clean Mo(110) surface, Cl atom (in C10H9ClHf; bonded to Hf, and to 3 Mo of the surface) of reacted HfCp2Cl2 (split into C10H9ClHf (on Mo), H (on Mo) and Cl (on Mo)), adsorbate coverage of 0.89 per nm² / r2SCAN ΔSCF on r2SCAN+rVV10 geometries (remark: its lab check passed, but had no case like this; other products may be lower) / EB(Cl 2p3/2) (EF = 0, calibrated to one experimental line): 199.76 eV